Q: What does HSE06 ΔSCF on r2SCAN+rVV10 geometries give for a Br atom (in Br2H2HfN; bonded to Hf; one of 2 alike) of the adsorbed product of the step O-HfBr3* + NH3 → O-HfBr2(NH2)* + HBr (earlier: HfBr4 binds at O-H and loses Br as HBr) on (101) surface of α-cristobalite SiO2 with a single-silanol density of 4.9 nm⁻² (surface coverage 0.61 nm⁻²) (remark: its lab check passed, but had no case like this; the product may have lower forms)?
A: The Br 3d5/2 core ionization energy (relative to the vacuum level of the surface with no adsorbate, calibrated using one experimental peak) is 75.01 eV.

Task: estimate the PBEsol ΔSCF on r2SCAN+rVV10 geometries result for a Br atom (bonded to Hf of the surface; accepting an H bond from N, accepting 2 H bonds from O) of reacted HBr (split into Br (on Hf) and H (on O)) on aminated m-HfO2(001) surface with bridging NH2 and bridging OH coverages of 3.8 and 3.8 nm⁻², respectively (surface coverage 0.95 nm⁻²) (remark: its lab check passed, but had no case like this; the surface is metastable, as it has a lower form; other products may be lower).
Answer: Br 3d5/2 core ionization energy (relative to the vacuum level of the surface with no adsorbate, calibrated using one experimental peak) 72.94 eV